Calculated properties

HSE06-D3(BJ)//r2SCAN+rVV10 predicts that the etch step (*Ge)2(*GeF)GeF + NH3(g) → (*Ge)2(*GeF)Ge(NH2) + HF(g) (NH3 replacing F) on (2×1) Ge(100) with one fluorine atom chemisorbed on each atom of the surface dimers (simulation box with 1.28 nm² in-plane area) (remark: not checked against measurements) has a reactant adsorption energy (negative if bound) of -0.80 eV, an overall reaction energy (isolated reactants to isolated products) of 0.15 eV, a ΔEr for the most favorable site identified (isolated reactants → isolated products) of 0.09 eV, an energy of the adsorbed products relative to the separated reactants of -0.42 eV and a desorption energy of the gas-phase product of 0.57 eV. DFT-PBEsol gives the band of the up-and-down vibration of H bonded to three Ru (one mode per cell) at the reacting site after the step RuCp2 → C10H9Ru* + H* (RuCp2 dissociates at a C-H bond of a ring) on Ru(0001) with 0.25 ML of O in hcp hollows, (2×2) (computational cell 1.0 nm² in area) (remark: not checked against measurements; the product may have lower forms) an infrared intensity per cell for polarization perpendicular to the surface of 0.0 km/mol. r2SCAN+rVV10 predicts that Br-covered ZrN(100) at a coverage of 2.4 Br atoms/nm², starting from the clean surface (periodic surface cell, 0.84 nm² in area) has a back bonds broken per computational cell of 0. optB88-vdW//rev-vdW-DF2 gives the reaction Ti(CH3)Cl3* → Ti(CH2)Cl3* + H* on Al-terminated γ-TiAl(110) precovered with 3.7 CH3CH(CH2)CH3 per nm² (slab area 1.37 × 10⁻¹⁴ cm² per cell) (remark: the same calculation in rev-vdW-DF2 missed its lab check on clean surfaces' barriers; the barrier may be too high, as the path starts above the reactants' lowest state; the surface itself rearranges; the layer rearranges into a higher form than its reference, and a lower one may exist; may include a further rebuilding of the surface; any barrier to entering the layer is left out) an apparent activation barrier, referenced to the gas-phase reactant of -0.04 eV. DFT (r2SCAN) gives Cl-for-Co substitution at the fluorite CoSi2 Σ3 (112)[1-10] STGB (replacing Co at the most compressed boundary site, coverage of one solute atom per 1.04 nm²) (remark: not checked against measurements) a bulk-to-segregation-site energy difference for the solute, substitutional in bulk CoSi2 as reference (negative = exothermic segregation) of 0.70 eV. r2SCAN+rVV10 predicts that praseodymium-doped HfO2, antipolar orthorhombic phase (Pbca), 12.5% of cation sites doped, 3.12% of oxygen sites vacant as compensation (zero stress, one Hf28Pr4O62 special quasirandom structure (SQS)) has an average QTAIM atomic charge of Pr of 2.22 e, an average QTAIM atomic charge of Hf of 2.72 e and an average QTAIM atomic charge of O of -1.37 e. rev-vdW-DF2 gives subsurface interstitial O under the Si-terminated hexagonal MoSi2(10-11) surface (1.4 O atoms/nm², most stable site up to 2.15 Å deep) (remark: this method missed its lab check on pure metals; a host atom moved far off its site) an E_abs (O reference: H2O(g) − H2(g), exothermic if < 0) of 1.29 eV and an E − E(O on surface) of 2.35 eV. ωB97M-V/C-PCM//B3LYP-D4 with no outer waters and a literature proton hydration energy gives the reaction [Fe(C10H13N2O8)(H2O)](aq) ⇌ [Fe(C10H12N2O8)(H2O)]⁻(aq) + H⁺(aq) (ligand, in any protonation state: ethylenediaminetetraacetate) (remark: the same calculation in ωB97M-V/SMD missed its lab check) a pK_a at 25 °C of -5.4. DLPNO-CCSD(T)/CBS//B3LYP-D4 plus ωB97M-V/SMD solvation gives the H3PO4 + Ge(OH)3(NHGeF3) reaction yielding P(O)(OH)2(OGeF3) + Ge(OH)3(NH2) in water (1 M undissociated species in pure water, implicit solvent only) (remark: checked against only a few measurements) a reaction free energy at 25 °C of 21.1 kJ mol⁻¹. LAK on r2SCAN geometries gives an O atom (bonded to 4 Ga; 3.76 Å from the defect) at an O vacancy (charge 0; the missing O was bonded to 3 Ga; nearest metals Ga at 1.4 Å, Ga at 1.7 Å, Ga at 2.8 Å, Ga at 3.1 Å and Ga at 3.3 Å) in a-In-Ga-O (cation ratio In:Ga = 1:5) (remark: such values missed their lab check; a learned potential made the glass; includes a lasting rearrangement of the glass) a ¹⁷O quadrupolar coupling constant C_Q of -2.05 MHz. r2SCAN ΔSCF on r2SCAN+rVV10 geometries gives a C atom (in C6H16N2Zr; bonded to 2 H, N and C; one of 2 alike) of the adsorbed product of the step O-H* + O-Zr(NEtMe)3* → (O)2Zr(NEtMe)2* + HNEtMe (earlier: Zr(NEtMe)4 binds at O-H and loses NEtMe as HNEtMe) on hydroxylated hexagonal La2O3(0001), with 10.0 OH per nm² (coverage 0.83 per nm²) (remark: not checked against measurements; one of several forms of this termination; the surface is metastable, as it has a lower form; the product may have lower forms) an initial-state part of the C 1s shift (relative to C bonded to 2 H, N and C in gaseous Zr(NEtMe)4) of -0.79 eV. PBE0-D3(BJ) on r2SCAN+rVV10 geometries gives the reaction Si-O + HBr → Si-Br + H-O of one molecule with one Si-O bond in amorphous La2Si2O7 (at one 1.7 Å bond picked for a low product, with the attacked Si bonded to 4 O, and the leaving O to 2 Si at an angle of 140° to the bond) (remark: a learned potential made the glass; the molecule splits at another bond first) a calculated supercell band gap at Γ in the product state of 6.87 eV. LDA + Landauer transport predicts that the MnP-type NiSi (101) twin boundary with Mn in place of Si (0.99 solute atoms/nm²) (remark: the same calculation in r2SCAN missed its lab check on pure metals' clean boundaries; a lower structure may exist; what a magnetic solute adds depends strongly on the functional; may not be converged) has a ΔγGB (specific resistance change from the clean GB) of 0.44 fΩ m², an AR of 2.02 fΩ m², a mean reflection coefficient for electrons of 56.1 % and a Landauer conductance per unit cross-sectional area of 0.2784 ×10¹⁵ S/m². r2SCAN+rVV10 gives a perovskite (BaZrO3)_8 cell with Y occupying 1 and Ta occupying 1 of the Zr positions (lowest-energy arrangement identified, zero stress, space group P4/m) (remark: not checked against measurements) an O contribution to the valence band maximum of 0.85, an Y contribution to the valence band maximum of 0.11, a Zr character of the CBM of 0.55, a Ta character of the CBM of 0.37 and an O character of the CBM of 0.05. PBEsol ΔSCF on r2SCAN+rVV10 geometries predicts that a C atom (bonded to 2 H, C and Ru, and to Ru of the surface) of intact adsorbed (2,4-dimethylpentadienyl)(ethylcyclopentadienyl)ruthenium on clean RuAl(110) slab (adsorbed at an areal density of 1.00/nm²) (remark: not checked against measurements; partly dissociated, with a bond stretched by over 18%) has a core-level C 1s binding-energy shift (relative to C bonded to 2 H, C and Ru in gaseous Ru(EtCp)(dmpd), after adding the adsorbate-free surface's work function) of -0.01 eV. DFT (r2SCAN) gives migration of the Mo interstitial in Ta5N6 (P63/mcm) a Bader charge on Mo in the most stable configuration of 1.18 e, a m_Mo, lowest-energy state of 0 μ_B, a ΔV_rel (ground state) of 7.7 Å³, a closest Mo-N contact in the lowest-energy structure of 2.13 Å and a closest Mo-Ta contact in the lowest-energy structure of 2.69 Å. DFT (r2SCAN) gives an O atom (bonded to 1 In, 1 Ga and 1 Zn; 3.20 Å from the defect) at interstitial H (charge -1; as H on metal; nearest metals Ga at 1.6 Å, In at 1.9 Å, Zn at 2.7 Å, Zn at 3.0 Å and Ga at 3.2 Å) in amorphous In-Ga-Zn oxide (In:Ga:Zn = 2:1:3) (remark: such values missed their lab check; a learned potential made the glass; usually not the lowest form at this charge) a ¹⁷O quadrupolar coupling constant C_Q of 4.63 MHz and an asymmetry ηQ of the quadrupole coupling tensor of 0.71. rev-vdW-DF2 gives the band of the C-H stretch of CH bonded to two C and Hf (10 modes per cell) at the reacting site after the step O-H* + HfCp2Cl2 → O-Hf(C5H5)2Cl* + HCl on Q³ α-cristobalite SiO2(101) surface (4.9 SiOH nm⁻²) (computational cell 1.6 nm² in area) (remark: the product may have lower forms) an average length of the stretching bonds of 1.089 Å. r2SCAN+rVV10 predicts that perovskite-type BaZrO3 in which zinc replaces 1 of the barium atoms in 8 formula units (SG P1, stress = 0) (remark: not checked against measurements) has an average bond length dav of Ba of 2.896 Å, a shortest Ba–ligand distance of 2.696 Å, an effective coordination number (ECoN) of Ba of 10.7, a Δr_max(Ba) from the ideal site of 0.15 Å, an average bond length dav of Zn of 2.058 Å and a shortest Zn–ligand distance of 1.983 Å. r2SCAN+rVV10//rev-vdW-DF2 predicts that the reaction tmm* → CH2C(CH)CH2* + H* on Al-terminated NiAl(100) (tmm: trimethylenemethane) (remark: the same calculation in rev-vdW-DF2 missed its lab check) has an Ea from the adsorbed reactant of 1.60 eV. hybrid DFT (HSE06) predicts that Al on Si's site next to vanadium (V, which isn't a vacancy) on Si's site in 4H-SiC (P63mc) (in its lowest form at each charge) (remark: the pair may not be bound; not checked against measurements) has a relaxation volume of the defect with charge -2, electron chemical potential at the VBM of 10.2 Å³, a relaxation volume for q = -2, EF at the CBM of 9.5 Å³, a formation energy shift per percent of tensile biaxial (001) strain, q = -2, at EF = EV of -246 meV/%, a dE_f/dε for uniaxial stress ∥ [100] (ε > 0 in tension, q = -2, EF = E_VBM, min. over orientations) of -98 meV/% and a formation energy change per unit tensile strain under [100] uniaxial stress, highest value over orientations, q = -2, EF at the valence band maximum of -95 meV/%. hybrid DFT (HSE06) gives Al substituting for Si near the Si3N4/Al0.25Ga0.75N interfaces on both polar faces (0.8 Å into the amorphous Si3N4 from interface 2, the N face, (000-1), of Al0.25Ga0.75N against Si3N4, at a site bonded to 4 N) (remark: one site in one model) a total spin magnetisation in charge state -1 of 0.00 μ_B, an Al–N bond length, the shortest bond of the Al atom, in charge state -1 of 1.789 Å and an intrinsic atomic orbital (IAO) partial charge of Al in charge state -1 of 1.05 e. DFT-PBEsol predicts that Co (cobalt metal) (P63/mmc) (under hydrostatic tension) has a Co–Co distance for the most elongated neighbor pair under 0% average linear strain of 2.439 Å, a Co–Co distance for the most elongated neighbor pair under 0.8% average linear strain of 2.459 Å, a Co–Co distance for the most elongated neighbor pair under 2% average linear strain of 2.488 Å, a Co–Co distance for the most elongated neighbor pair under 4% average linear strain of 2.538 Å and a Co–Co distance for the most elongated neighbor pair under 6% average linear strain of 2.588 Å. hybrid DFT (HSE06) gives an oxygen vacancy (V_O) in the vicinity of the β-Ga2O3(-201)/amorphous SiO2 interface (6.1 Å into the β-Ga2O3 from interface 2, at a site bonded to 4 Ga, Fermi level at the VBM of β-Ga2O3, against O2 molecules) (remark: one site in one model; not converged with the cell's size; an unsure charge correction; not checked against measurements) a formation energy (q = +2) of -1.73 eV. r2SCAN+rVV10 gives the etch step (*Si)SiBr3 + Cl2(g) → *SiCl + SiBr3Cl(g) (Cl2 breaking the last Si-Si back bond; once the site has reacted with 2 Br2) on (2×1) Si(100) with one bromine atom chemisorbed on each atom of the surface dimers (simulation box with 1.18 nm² in-plane area) (remark: includes the strain of a crowded layer; may include the relief of strain in an etched pit) a d(Si–Cl) of the new bond in the product of 2.05 Å. r2SCAN on HSE06 geometries predicts that an Au substitutional on Al (Au_Al) in 2H-aluminium nitride (charge +2, spin 1, about C3v symmetry, nucleus: Al with 4 N at 1.86 to 1.92 Å, 1.92 Å from the atom with the most spin, mean of 3 alike) has a net spin within the atom's Voronoi cell of -0.001 electrons. HISS predicts that substitutional Ga on an Al site near the amorphous Al2O3/amorphous InGa3Zn2O8 interface (0.8 Å into the amorphous Al2O3 from interface 1, at a site bonded to 6 O, Fermi level at the VBM of amorphous InGa3Zn2O8, against α-Ga and fcc Al) (remark: one site in one model; a hybrid's energy for a metal is a doubtful reference; not checked against measurements) has a formation energy (q = 0) of 3.11 eV. PBEsol ΔSCF on r2SCAN+rVV10 geometries predicts that a Ru atom (bonded to 7 C, and to 3 Pd of the surface) of intact adsorbed Ru(EtCp)2 on bare Pd(111) slab (adsorbed at an areal density of 0.95/nm²) (remark: not checked against measurements; partly dissociated, with a bond stretched by over 18%; less sure for a transition metal in a compound) has a core-level Ru 3d5/2 binding-energy shift (relative to Ru bonded to 10 C in gaseous Ru(EtCp)2, after adding the adsorbate-free surface's work function) of -0.26 eV. HSE06 (relaxed in HSE06) predicts that substitutional F at the O site in a-InGaZnO with In:Ga:Zn = 1:4:1 (O site, originally CN = 3 with r(O–Ga) = 1.81, 1.87 Å and r(O–Zn) = 1.94 Å) (remark: a learned potential made the glass; not checked against measurements; one site in one model) has a Fermi level, counted upwards from the conduction band minimum, at which the ion takes two electrons and parts into a neutral O vacancy and a distant ion (charge +1) of 0.22 eV. RPBE predicts that the Σ19 (331)[1-10] symmetric tilt grain boundary in fcc Ir (T = 0 K, tension along the boundary normal with fixed in-plane cell, bicrystal of 28 sites, 2.7 Å wide at its narrowest, 13 Å boundary separation) (remark: not checked against measurements) has an ITS change from bulk (same loading direction, primitive cell) of -27.5 %. DFT (r2SCAN) gives the (100) surface of TiSi2 (titanium disilicide) (Cmcm) (C49 structure, axes a < c < b, 15.9 Å slab, relaxed in the 1×1 cell, a cut that shares one atomic plane's atoms between the two sides, with 1 Ti and 1 Si per cell outermost on one side and 1 Ti and 3 Si per cell on the other, on the side cut with 1 Ti and 1 Si per cell outermost, for the Ti atom 0.15 Å below the outermost atom) (remark: r2SCAN probably overstates the clean faces' magnetism) a vertical shift from the bulk lattice site (positive towards the vacuum) of -0.22 Å, an in-plane displacement from the bulk position of 0.05 Å, a net Bader charge of 1.19 e, a shortest Ti-Si interatomic distance of 2.484 Å and an atomic magnetic moment of 0.08 μ_B. r2SCAN+rVV10 gives lanthanum-doped ZrO2, antipolar orthorhombic phase (Pbca), 6.25% of cation sites doped, 1.56% of oxygen sites vacant as compensation (epitaxially strained to the (001) plane of the polar phase at 0% biaxial strain, in its own lowest-energy orientation, single Zr30La2O63 SQS) (remark: not checked against measurements) a ΔE relative to the polar Pca2_1 film of -5.2 meV per formula unit.